DFT results

Th8HfS17 in C2/m / r²SCAN / electrons per atom (filled shells, Th 6d) 2.2 / electrons per atom (filled shells, Th 5f) 0.6 / band centre from the Fermi level (filled shells, Th 5f) -3.70 eV / electrons per atom (filled shells, Hf 5d) 2.8 / electrons per atom (filled shells, S 3p) 4.5 / band centre from the Fermi level (filled shells, S 3p) -4.47 eV
BaSrCuGeSi2 in Fmmm / r²SCAN / energy of formation -0.54 eV per atom
Y4Ag3Ga in R-3m / r²SCAN / reflectance (450 nm) 39 % / reflectance (550 nm) 43 % / reflectance (633 nm) 46 % / reflectance (650 nm) 47 %
SrPd3Bi3 in P6_3/m / r²SCAN+rVV10 / mean Bader basin volume (Sr) 18.5 Å³ / mean Bader basin volume (Pd) 22.3 Å³ / mean Bader basin volume (Bi) 29.8 Å³
Mg2SiSe4 in I-42m / r²SCAN+rVV10 / energy above hull 53 meV/atom / cohesive energy 3.78 eV/atom / density 3.51 g/cm³
Zr2NbC2 in C2/m / r²SCAN / interband ε2 (0.5 eV) 49 / interband ε2 (0.75 eV) 36 / interband ε2 (1 eV) 31 / interband ε2 (1.25 eV) 23 / interband ε2 (1.5 eV) 18 / interband ε2 (2 eV) 13
Mg10ZnIn6 in P-31m / r²SCAN / resistivity times mean free path along worst axis 14.0 ×10⁻¹⁶ Ω m²
Sr2Rh3Sb2 in C2/m / r²SCAN / volume 23.5 Å³ per atom
BaSnTe2 in P2_1/c / r²SCAN+rVV10 / band centre from the valence band top (filled shells, Te 5s) -10.28 eV / electrons per atom (filled shells, Te 5p) 4.8 / band centre from the valence band top (filled shells, Te 5p) -1.64 eV
Ba2Ru2As2N in C2/m / r²SCAN / quadrupole coupling size (Ru) 25.9 MHz / highest NQR line (Ru) 7.67 MHz / field gradient Vzz (As) -6.47 ×10²¹ V/m² / field gradient's asymmetry (As) 0.17 / quadrupole coupling size (As) 48.6 MHz / highest NQR line (As) 24.4 MHz
Ti2ZnGa3 in Cmmm / r²SCAN / energy of formation -0.47 eV per atom
Rb3Ac3HfO8 in R-3m / r²SCAN shifted to the HSE06 gap / refractive index at 589 nm (across c) 1.88 / refractive index at 589 nm (along c) 1.78
SrPtGa in P6_3/mmc / r²SCAN / absorption of a small sphere in water (400 to 700 nm) 27 μm²/μm³ / absorption of a small sphere in water (700 to 1350 nm) 13 μm²/μm³
BaSrCa14 in Amm2 / r²SCAN / resistivity times mean free path along worst axis 40.3 ×10⁻¹⁶ Ω m² / spin polarisation of current 19 %
TlAgYCl5 in C2/c / r²SCAN+rVV10 / energy of formation -1.80 eV per atom
Ba4SnTe5 in I4 / r²SCAN+rVV10 / elastic constant (C11) 72.7 GPa / elastic constant (C12) 17.1 GPa / elastic constant (C13) 8.0 GPa / elastic constant (C33) 73.6 GPa / elastic constant (C44) 9.6 GPa / elastic constant (C66) 20.3 GPa
Sr2PdSi2 in C2/m / r²SCAN / field gradient Vzz (Pd) 14.2 ×10²¹ V/m² / field gradient's asymmetry (Pd) 0.05 / quadrupole coupling size (Pd) 226 MHz / highest NQR line (Pd) 67.7 MHz
Li2BiSbTe4 in P2/m / r²SCAN+rVV10 / distance to the next valence band 0.27 eV
C16H8O9Sn3 in P-1 / r²SCAN+rVV10 / volume 11.4 Å³ per atom
Ba3FeN3 in P6_3/m / r²SCAN (remark: With all its spins parallel, the crystal lies 53 meV per spin above this order in r2SCAN, which is far more than in the model. So its spins don't follow the model, and none of these values can be relied on) / Curie Weiss temperature -140 K
SrZn2Bi2 in P-3m1 / r²SCAN+rVV10 / quadrupole coupling size (Zn) 1.32 MHz / highest NQR line (Zn) 0.396 MHz / field gradient Vzz (Bi) -13.5 ×10²¹ V/m² / field gradient's asymmetry (Bi) 0.00 / quadrupole coupling size (Bi) 138 MHz / highest NQR line (Bi) 23.0 MHz
La6ScZn5 in Cmmm / r²SCAN / mean Bader charge (La) 0.97 e / mean Bader charge (Sc) 0.47 e / mean Bader charge (Zn) -1.26 e
Li2CaCrO4 in I-42m / r²SCAN+U / mean electron mass 20.00 electron masses
BaRu4B4 in P4_2/n / r²SCAN / elastic constant (C16) 13.7 GPa
Rb2U2PuTe6 in C2/m / r²SCAN+rVV10 / distance to the next valence band of its spin 0.11 eV
CaNi4Ga2 in P4_2/mnm / r²SCAN / interband ε2 (0.5 eV) 59 / interband ε2 (0.75 eV) 46 / interband ε2 (1 eV) 29 / interband ε2 (1.25 eV) 38 / interband ε2 (1.5 eV) 27 / interband ε2 (2 eV) 18
SbO(SO4) in P-1 / r²SCAN / elastic constant (C44) 41.7 GPa / elastic constant (C55) 47.6 GPa / elastic constant (C66) 38.1 GPa / elastic constant (C14) -7.2 GPa / elastic constant (C15) -1.5 GPa / elastic constant (C16) 27.1 GPa
Li2SrZrCl8 in P-1 / r²SCAN+rVV10 / mean Bader charge (Li) 0.90 e / mean Bader charge (Sr) 1.65 e / mean Bader charge (Zr) 2.46 e / mean Bader charge (Cl) -0.74 e
ScZr2NiCu2In3 in Amm2 / r²SCAN / bulk modulus 116 GPa
Ba3Sr5Cu6Co2O24 in Cm / r²SCAN / energy of formation -1.61 eV per atom
Y2MgAu4Zn3 in P-4m2 / r²SCAN / field gradient Vzz (Y) 4.52 ×10²¹ V/m² / field gradient's asymmetry (Y) 0.23 / field gradient Vzz (Mg) -1.00 ×10²¹ V/m² / field gradient's asymmetry (Mg) 0.00 / quadrupole coupling size (Mg) 4.80 MHz / highest NQR line (Mg) 1.44 MHz
RbTb2CuS4 in Cmcm / r²SCAN (remark: 4f levels left out) / energy above hull 0.0 meV/atom / density 5.24 g/cm³